Computed values

1. Au9 Dy4 In3 (space group Pm-3m), spin-restricted: PBE compression modulus 96 GPa
2. In5 Ir1 La1 (space group P4/mmm): r2SCAN compression modulus 77 GPa
3. Pt5 Sn1 (space group P-3m1): PBE compression modulus 214 GPa
4. Nb1 S1 (space group Pnma): PBE compression modulus 148 GPa
5. V5N4 (space group I4/m): r2SCAN compression modulus 224 GPa
6. Ga2 Pd3 (space group Pnma): PBE compression modulus 116 GPa
7. In1 Pb3 Te4 (space group Fm-3m): r2SCAN+rVV10 compression modulus 42 GPa
8. Co2 Eu1 P2 (space group I4/mmm): PBE compression modulus 91 GPa